Simulation summary

1. Cl at the Σ9 (221)[1-10] symmetric tilt grain boundary in fcc Ir, one solute atom per 0.89 nm²: r2SCAN (remark: not checked against measurements) solute segregation energy at the fracture surface, lowest-energy site of both surfaces, relative to a substitutional site in bulk Ir (negative means attraction to the surface) -6.83 eV
2. Al at the coincidence interface of Ir(111) with Ti-terminated TiN(111), one solute atom per 1.02 nm², matched at 16:13 surface cells, rotated by 13.9°, TiN strained by 0.8% and 0.8%: r2SCAN (remark: not checked against measurements; an idealized interface, with no sites tried inside the TiN; the conductor would break within itself first) E_seg^FS, solute from a bulk substitutional site in Ir to the TiN fracture surface (negative = binding) 1.69 eV